According to r2SCAN+rVV10, a shorted capacitor of polar (Pca21) Hf0.5Zr0.5O2 (001) between NbN(001) electrodes (8 cation planes thick, ordered alloy, rock-salt NbN strained to fit the film, abrupt single-domain model, polarization counted from cubic fluorite, planes counted from the interface that the polarization points away from) (remark: not checked against measurements; the electrode is strained by up to 6.6%; the film became distorted at an interface) has a mean cation Bader charge q_Bader in cation plane 7 of 2.67 e and a mean cation Bader charge q_Bader in cation plane 8 of 2.45 e.
According to r2SCAN+rVV10, a NiAl(001)/KNbO3(001)/NiAl(001) capacitor (P4mm film, Ni-terminated electrodes) under short-circuit boundary conditions (ferroelectric thickness 17 cation layers, NbO2 terminal planes, CsCl-structure NiAl contacts strained to match the film, ideally abrupt interfaces, one domain, first layer next to the electrode that P points away from) (remark: not checked against measurements) has a mean cation Bader charge q_Bader in cation plane 7 of 2.86 e, a mean cation Bader charge q_Bader in cation plane 8 of 0.83 e, a mean cation Bader charge q_Bader in cation plane 9 of 2.85 e, a mean cation Bader charge q_Bader in cation plane 10 of 0.83 e, a mean cation Bader charge q_Bader in cation plane 11 of 2.85 e and a mean cation Bader charge q_Bader in cation plane 12 of 0.83 e.
At the r2SCAN+rVV10 level, an orthorhombic (Pca2_1) Hf0.5Zr0.5O2(001) ferroelectric capacitor with Mo(110) electrodes at zero bias (8 cation planes thick, ordered alloy, bcc Mo strained to fit the film, abrupt single-domain model, polarization counted from cubic fluorite, with Y in place of all the outermost cations and 1/2 O removed for each outermost cation at its top interface, polarized toward the top interface, planes counted from the interface that the polarization points away from) (remark: not checked against measurements) shows a mean cation Bader charge q_Bader in cation plane 7 of 2.65 e and a mean cation Bader charge q_Bader in cation plane 8 of 2.01 e.
According to r2SCAN+rVV10, a shorted BaTiO3-based FeCAP (P4mm phase, (001) orientation) with Pd(001) electrodes (17 cation planes thick, ending in TiO2, fcc Pd strained to fit the film, abrupt single-domain model, planes counted from the interface that the polarization points away from) (remark: not checked against measurements) has a mean cation Bader charge q_Bader in cation plane 7 of 2.30 e, a mean cation Bader charge q_Bader in cation plane 8 of 1.56 e, a mean cation Bader charge q_Bader in cation plane 9 of 2.30 e, a mean cation Bader charge q_Bader in cation plane 10 of 1.56 e, a mean cation Bader charge q_Bader in cation plane 11 of 2.30 e and a mean cation Bader charge q_Bader in cation plane 12 of 1.56 e.
According to r2SCAN+rVV10, an IrAl(001)/BaTiO3(001)/IrAl(001) capacitor (P4mm film, Ir-terminated electrodes) under short-circuit boundary conditions (16 cation planes thick, ending in TiO2 below and BaO above, CsCl-type IrAl strained to fit the film, abrupt single-domain model, polarized toward the top interface, planes counted from the interface that the polarization points away from) (remark: not checked against measurements; the electrode is strained by up to 6.2%) has a mean cation Bader charge q_Bader in cation plane 7 of 2.28 e, a mean cation Bader charge q_Bader in cation plane 8 of 1.56 e, a mean cation Bader charge q_Bader in cation plane 9 of 2.28 e, a mean cation Bader charge q_Bader in cation plane 10 of 1.56 e, a mean cation Bader charge q_Bader in cation plane 11 of 2.28 e and a mean cation Bader charge q_Bader in cation plane 12 of 1.56 e.
According to r2SCAN+rVV10, a shorted PbTiO3-based FeCAP (P4mm phase, (001) orientation) with Pt(001) electrodes (17 cation planes thick, ending in PbO, at -2% biaxial strain, fcc Pt strained to fit the film, abrupt single-domain model, planes counted from the interface that the polarization points away from) (remark: not checked against measurements) has a mean cation Bader charge q_Bader in cation plane 7 of 1.43 e, a mean cation Bader charge q_Bader in cation plane 8 of 2.27 e, a mean cation Bader charge q_Bader in cation plane 9 of 1.43 e, a mean cation Bader charge q_Bader in cation plane 10 of 2.27 e, a mean cation Bader charge q_Bader in cation plane 11 of 1.43 e and a mean cation Bader charge q_Bader in cation plane 12 of 2.27 e.
At the r2SCAN+rVV10 level, a wurtzite Al0.67Sc0.33N(0001) thin-film capacitor with its top and bottom Mo(110) electrodes shorted together (8 cation planes thick, ordered alloy with zigzag chains of the rarer cation, bcc Mo strained to fit the film, abrupt single-domain model, with 1 N added for each outermost cation at its top interface, polarized away from the top interface, planes counted from the interface that the polarization points away from) (remark: not checked against measurements; an electrode reconstructed) shows a mean cation Bader charge q_Bader in cation plane 7 of 2.22 e and a mean cation Bader charge q_Bader in cation plane 8 of 2.05 e.
According to r2SCAN+rVV10, a shorted SrRuO3(001)/BaTiO3(001)/SrRuO3(001) MFM stack (tetragonal P4mm ferroelectric, RuO2 electrode termination) (17 cation planes thick, ending in BaO, cubic perovskite SrRuO3 strained to fit the film, abrupt single-domain model, with Pb in place of all the outermost cations at its top interface, polarized away from the top interface, planes counted from the interface that the polarization points away from) (remark: not checked against measurements) has a mean cation Bader charge q_Bader in cation plane 7 of 1.56 e, a mean cation Bader charge q_Bader in cation plane 8 of 2.30 e, a mean cation Bader charge q_Bader in cation plane 9 of 1.56 e, a mean cation Bader charge q_Bader in cation plane 10 of 2.30 e, a mean cation Bader charge q_Bader in cation plane 11 of 1.56 e and a mean cation Bader charge q_Bader in cation plane 12 of 2.30 e.